{"formula": "hexagonal B2LaOs3", "sg": "P6/mmm", "xc": "r2SCAN", "volumetric mass density [g/cm^3]": 14.64, "decomposition energy (negative if stable) [meV per atom]": 142, "cohesive energy (E_coh) [eV per atom]": 7.07, "electronic DOS g(EF) [per eV per atom]": 0.56}